First-principles data

1. reaction Rh(hfac)(CO)2* + O* → Rh(CO)2* + CF3C(O)2CHC(CF3)O* on Rh(100), hfac: hexafluoroacetylacetonate: RPBE//rev-vdW-DF2 (remark: this method puts whole depositions too far uphill) reaction energy (each species adsorbed separately) 0.52 eV
2. the reaction cyclo[CCH(O)CH2CH2CCHCH2CH2]* → cyclo[CCCH2CH2CCH(O)CH2CH2]* + H* on Ir(100): RPBE//rev-vdW-DF2 (remark: not checked against measurements) reaction energy (each species adsorbed separately) -0.46 eV